## gaseous NbI, name: niobium monoiodide
ωB97X-D3(BJ) results
q_Hirshfeld(Nb): 0.24 e
q_Hirshfeld(I): -0.24 e
Hirshfeld atomic spin population of niobium: 3.90
Hirshfeld atomic spin population of iodine: 0.10

## gaseous Nb(O)Me2, name: dimethyloxoniobium
ωB97X-D3(BJ) results
q_Hirshfeld(Nb): 0.79 e
q_Hirshfeld(O): -0.41 e
net Hirshfeld charge of each methyl (CH3) ligand: -0.19 e
Hirshfeld atomic spin population of niobium: 0.96
Hirshfeld atomic spin population of oxygen: -0.01
Hirshfeld spin density on each methyl ligand: 0.02

## gaseous Nb(OMe)⁻, quartet, anion of: methoxoniobium
ωB97X-D3(BJ) results
q_Hirshfeld(Nb): -0.60 e
Hirshfeld charge of the OMe group: -0.40 e
Hirshfeld atomic spin population of niobium: 2.92
Hirshfeld ρ_spin(OCH₃): 0.07

## gaseous NbS⁺, triplet, cation of: niobium monosulfide
ωB97X-D3(BJ) results
q_Hirshfeld(Nb): 1.07 e
q_Hirshfeld(S): -0.07 e
Hirshfeld atomic spin population of niobium: 2.19
Hirshfeld atomic spin population of sulfur: -0.19

## gaseous NbF4(NHMe)⁺, doublet, cation of: tetrafluoro(methylamido)niobium
ωB97X-D3(BJ) results
remark: the ion is at best metastable
q_Hirshfeld(Nb): 1.27 e
Hirshfeld net atomic charge on each fluorine: -0.16 e
Hirshfeld charge on the methylamido ligand: 0.37 e
Hirshfeld atomic spin population of niobium: 0.03
Hirshfeld spin on each F: 0.00
Hirshfeld spin population on the methylamido ligand: 0.95

## gaseous NbOBr2, name: dibromooxoniobium
ωB97X-D3(BJ) results
q_Hirshfeld(Nb): 0.73 e
q_Hirshfeld(O): -0.36 e
Hirshfeld net atomic charge on each bromine: -0.18 e
Hirshfeld atomic spin population of niobium: 0.98
Hirshfeld atomic spin population of oxygen: -0.01
Hirshfeld spin on each Br: 0.02

## gaseous NbOBr2⁻, triplet, anion of: dibromooxoniobium
ωB97X-D3(BJ) results
q_Hirshfeld(Nb): 0.34 e
q_Hirshfeld(O): -0.50 e
Hirshfeld net atomic charge on each bromine: -0.42 e
Hirshfeld atomic spin population of niobium: 1.87
Hirshfeld atomic spin population of oxygen: -0.02
Hirshfeld spin on each Br: 0.08

## gaseous NbH4, name: niobium tetrahydride
ωB97X-D3(BJ) results
q_Hirshfeld(Nb): 0.67 e
Hirshfeld net atomic charge on each hydrogen: -0.17 e
Hirshfeld atomic spin population of niobium: 0.95
Hirshfeld spin on each H: 0.01